Computed values

Calculations on CuGe2As3(010) (Cc, No. 9) with r²SCAN+rVV10 yield an electron work function of 4.79 eV.
With r2SCAN, we obtain for the (112) surface of HfCuGe2 (hafnium copper germanide) (P4/nmm, No. 129) an electron work function of 4.56 eV.